{"compound": "CeFeSi", "space_group": "P4/nmm", "system": "(100) surface, 4.0 Å film", "method": "PBE", "net magnetization [μB/atom]": 0.03}
{"compound": "monoclinic Hf₄ZrSe₁₀", "space_group": "C2/m", "system": "isolated sheet, 1L", "method": "PBE+D3(BJ)", "formation energy from the elements [eV per atom]": -1.23}